First-principles data

r2SCAN run on L12-Al3Sc(111)/F (3.5 nm⁻²)/L12-Al3Sc(111) stack, from bottom to top, no twist between close-packed directions, aligned leads (remark: an idealized interface) finished: mean Bader charge of the interlayer's F atoms = -0.93 e, shortest F-Al distance = 1.79 Å, shortest F-Sc distance = 2.08 Å
r2SCAN run on the bcc Mo(110) / 7.8 F atoms per nm² / fcc Cu(111) junction, listed from the bottom up, matched at 11:14 surface cells, strained by up to 1.7%, each crystal's close-packed rows turned from the last one's by 4° (remark: an idealized interface) finished: mean Bader charge of the interlayer's F atoms = -0.73 e, shortest F-Cu distance = 2.21 Å, shortest F-Mo distance = 2.08 Å